w-AlN, Sc_{Al}-V_{Al}, charge -2, spin 1/2, about C1 symmetry, nucleus: N with 4 Al at 1.89 to 1.90 Å, 2.89 Å from the atom with the most spin by HSE06 => smallest-magnitude principal value of the ¹⁴N hyperfine tensor 2.20 MHz, ¹⁴N principal hyperfine coupling constant (middle by magnitude) 2.20 MHz, A(¹⁴N) principal value (largest in magnitude) 8.22 MHz, core-polarization contribution to the ¹⁴N isotropic hyperfine coupling constant -1.81 MHz
zinc-blende BN, Be_{B}-V_{N}, charge -1, spin 1/2, about Cs symmetry, nucleus: N with 3 B at 1.52 to 1.53 Å and 1 Be at 1.70 Å, 4.06 Å from the atom with the most spin by HSE06 => smallest-magnitude principal value of the ¹⁴N hyperfine tensor 2.74 MHz, ¹⁴N principal hyperfine coupling constant (middle by magnitude) 2.82 MHz, A(¹⁴N) principal value (largest in magnitude) 4.87 MHz, core-polarization contribution to the ¹⁴N isotropic hyperfine coupling constant -0.60 MHz
beta-Si3N4 (#176), B_{Si}-Ti_{Si}, charge 0, spin 1/2, about Cs symmetry, nucleus: N with 3 Si at 1.74 to 1.75 Å, 2.82 Å from the atom with the most spin, mean of 2 alike by HSE06 => smallest-magnitude principal value of the ¹⁴N hyperfine tensor 1.16 MHz, ¹⁴N principal hyperfine coupling constant (middle by magnitude) 1.19 MHz, A(¹⁴N) principal value (largest in magnitude) 15.3 MHz, core-polarization contribution to the ¹⁴N isotropic hyperfine coupling constant -4.55 MHz
wurtzite GaN (P63mc), Ca on Ga's site next to F on N's site, charge 0, spin 1/2, about C1 symmetry, nucleus: N with 4 Ga at 1.95 to 1.96 Å, 1.96 Å from the atom with the most spin by HSE06 (remark: this charge is never the stable one) => smallest-magnitude principal value of the ¹⁴N hyperfine tensor 16.7 MHz, ¹⁴N principal hyperfine coupling constant (middle by magnitude) 16.7 MHz, A(¹⁴N) principal value (largest in magnitude) 23.2 MHz, core-polarization contribution to the ¹⁴N isotropic hyperfine coupling constant -1.74 MHz
HfZrO4 (Pc), Ga on Hf's site next to N on O's site, polar orthorhombic phase, Hf and Zr in alternate (001) planes, charge +1, spin 1/2, on the O site with 2 Hf and 1 Zr at a mean 2.11 Å, about C1 symmetry, nucleus: N with 1 O at 1.38 Å, 1 Ga at 1.92 Å and 1 Zr at 2.40 Å, part of the defect and with the most spin by HSE06 => smallest-magnitude principal value of the ¹⁴N hyperfine tensor -3.78 MHz, ¹⁴N principal hyperfine coupling constant (middle by magnitude) -6.82 MHz, A(¹⁴N) principal value (largest in magnitude) 119 MHz, core-polarization contribution to the ¹⁴N isotropic hyperfine coupling constant -41.9 MHz